First-principles data

rhombohedral Ti3Os5Ge2 (space group R-3m), O interstitial defect (O_i) by BEEF-vdW (remark: in a cell of 30 atoms) => volume change on inserting one O atom 10.3 Å^3
tetragonal Ba3Fe2TiO8 (space group P4/mmm), O interstitial (O_i) by r2SCAN+U => volume change on inserting one O atom 1.2 Å^3, Δμ_tot of the cell upon incorporation of a single O atom 0.00 μB, absolute value of the volume change upon addition of a single oxygen atom 1.2 Å^3
tetragonal Ba2SrFe2O6 (space group I4/mmm), O interstitial (O_i) by r2SCAN+U => volume change on inserting one O atom 1.8 Å^3, Δμ_tot of the cell upon incorporation of a single O atom 0.90 μB, absolute value of the volume change upon addition of a single oxygen atom 1.8 Å^3